| compound | space group | method | result | experiment |
|---|---|---|---|---|
| rutile GeO2 | P42/mnm, #136 | r²SCAN | ρ 6.22 g/cm3; atomisation energy per atom 5.00 eV/atom | density 6.28 g/cm³ (tetragonal, single crystal), cohesive energy 340.9 kcal/mol (rutile) |
| Hf1 Se1 Ta1 | P4/nmm, #129 | optB86b-vdW | ρ 12.32 g/cm3; ΔE vs. competing phases 49 meV/atom; total density of states (TDOS) at EF 0.66 per eV per atom | - |
| Mg4Mo2O9 | C2/c | r²SCAN | ρ 4.52 g/cm3; ΔE vs. competing phases 77 meV/atom; atomisation energy per atom 5.46 eV/atom | - |
| defect chalcopyrite ZnAl2Te4 | - | r2SCAN+rVV10 | ρ 4.89 g/cm3; ΔE vs. competing phases -23 meV/atom; atomisation energy per atom 3.28 eV/atom | density 4.95 g/cm³ (defect chalcopyrite, structure assignment uncertain) |